Calculated properties

La2PbSb4 [P-4m2] | r2SCAN+rVV10 | magnetic moment per atom 0.00 Bohr magnetons per atom
NaSe [P-62m] | HSE | calculated Eg (direct) 1.90 eV
Co2HO6Te [P21] | r²SCAN | mean atomic volume 9.8 A^3/atom
CoBO3 [P6322], no spin | r2SCAN+U | ΔHf -1.78 eV per atom
BaLaLuBe2O6 [Cm] | HSE | calculated E_gap 5.06 eV
Mg2Ru4SbSn [R-3m] | r²SCAN | D_calc 9.34 g cm⁻³ | E_coh 4.48 eV per atom | DOS at the Fermi level 0.828 per eV per atom
Na3MgNbO5 [P-1] | HSE | calculated Eg (direct) 5.12 eV
beta-Li3N [P63/mmc] | AFQMC on cohesion (with the RPA's size correction) | auxiliary-field QMC cohesive energy E_coh 2.90 eV per atom | correlation fraction of the cohesive energy (E_coh^corr/E_coh) 50 %
calcite-type FeBO3 [R-3c] | r²SCAN | D_calc 4.26 g cm⁻³ | E_coh 5.99 eV per atom; vs lab value: density = 4.28 g/cm³ (trigonal, 298 K, X-ray density)
Pb5CuF12 [C2/m] | r²SCAN | D_calc 7.36 g cm⁻³ | E_hull (compound itself excluded from the hull) 8 meV/atom | E_coh 4.02 eV per atom
MnHfN2 [P3m1] | r²SCAN | largest site-resolved magnetic moment 3.62 μ_B | μ0M 0.00 T | FM stabilisation energy against the most favourable competing order -333 meV per magnetic atom
BrCl5Pt3 [P21] | r2SCAN+rVV10 | D_calc 6.86 g cm⁻³ | E_coh 3.47 eV per atom
Ag3Cl6In [P-31c] | HSE | calculated E_gap 3.11 eV
TlLuO2 [R-3m] | HSE | ΔHf -2.36 eV per atom
CsO6SbTe [Imma] | r2SCAN+rVV10 | B0 135 GPa
HfI6Li2 [R3] | r2SCAN+rVV10 | mean atomic volume 33.9 A^3/atom
anhydrous lithium hydroxide [P1] | HSE | calculated E_gap 6.53 eV
Ba8Mn2O9 [P-4m2] | r²SCAN | mean atomic volume 19.9 A^3/atom
AsCa3Cl3 [Pm-3m] | PBEsol, harmonic | lowest Γ-point optical phonon frequency (PBEsol, negative if imaginary) 70 cm⁻¹ | ω_max(Γ) (PBEsol, no NAC) 242 cm⁻¹ | lowest phonon frequency at cell-doubling q-points (PBEsol, negative if imaginary) 55 cm⁻¹ | PBEsol frequency of the most unstable phonon mode (negative, or 0 if no mode is unstable) 0 cm⁻¹ | PBEsol highest phonon frequency ω_max 294 cm⁻¹ | PBEsol mean phonon frequency ⟨ω⟩ 149 cm⁻¹
B5Ir2PtW2 [Imm2] | r²SCAN | shear modulus of elasticity 164 GPa | Young's modulus 418 GPa
As5Cl5N2S8 [P1] | r2SCAN+D4 | ΔHf -0.17 eV per atom
PdSiTa4 [P4/mcc] | r²SCAN | mean atomic volume 16.6 A^3/atom
LiMgPtY [F-43m] | r²SCAN | calculated E_gap 0.00 eV
BCuS2 [I-42d] | r2SCANh | magnetic moment per atom 0.00 Bohr magnetons per atom
βII-lithium zinc orthosilicate | HSE | calculated Eg (direct) 5.87 eV | D_calc 3.51 g cm⁻³ | E_hull (compound itself excluded from the hull) -38 meV/atom
CaNaRh4 [F-43m] | r²SCAN | ΔHf -0.12 eV per atom
Sc4Si3Y [P1] | GGA-PBE | ΔHf -0.74 eV per atom
AlCl6Fr3 [C2/c] | r2SCAN+rVV10 | mean atomic volume 32.7 A^3/atom
AuBaCuO4 [C2/m] | r²SCAN | B0 64 GPa
KBaSb [P63/mmc] | r²SCAN | mean atomic volume 39.4 A^3/atom
Be2CaGe2Rh4 [I4/mmm] | r²SCAN | ΔHf -0.70 eV per atom
BaSiO3 [Pnma] | r2SCAN+rVV10 | ΔHf -3.27 eV per atom; vs lab value: BaSiO3 (P212121): formation enthalpy = -389.18 kcal/mol (298 K)